DFT results

| formula | case | method | remark | result |
|---|---|---|---|---|
| Co_4/TiO₂(110) (rutile, clean surface) | lowest-energy 3D or upright configuration | r²SCAN+rVV10 | depends on the slab's thickness | d_min(Co-Co) in the cluster 2.26 Å; min. distance to a surface oxygen atom 1.95 Å; Q_Bader of the cluster 1.44 e; net spin magnetization of the cluster by Hirshfeld partitioning 7.5 μ_B; cluster/support interaction energy with the isolated cluster kept at its adsorbed geometry (positive for attraction) 5.83 eV |
| a 5-atom Co cluster on monolayer MoTe2 | lowest flat-lying form | r²SCAN+rVV10 | the flat form isn't level | d_min(Co-Co) in the cluster 2.19 Å; min. distance to a surface tellurium atom 2.36 Å; Q_Bader of the cluster 0.19 e; net spin magnetization of the cluster by Hirshfeld partitioning 7.3 μ_B; cluster/support interaction energy with the isolated cluster kept at its adsorbed geometry (positive for attraction) 4.24 eV |
| supported Co_5 cluster on bare RuAl(110) | most stable isomer lying flat on the surface | PBEsol | - | d_min(Co-Co) in the cluster 2.29 Å; min. distance to a surface aluminum atom 2.31 Å; Q_Bader of the cluster -0.80 e; net spin magnetization of the cluster by Hirshfeld partitioning 9.3 μ_B; cluster/support interaction energy with the isolated cluster kept at its adsorbed geometry (positive for attraction) 12.81 eV |
| 6-atom Co cluster on clean h-La₂O₃(0001) | most stable isomer lying flat on the surface | r²SCAN+rVV10 | - | d_min(Co-Co) in the cluster 2.29 Å; min. distance to a surface oxygen atom 1.93 Å; Q_Bader of the cluster 0.44 e; net spin magnetization of the cluster by Hirshfeld partitioning 11.9 μ_B; cluster/support interaction energy with the isolated cluster kept at its adsorbed geometry (positive for attraction) 6.86 eV |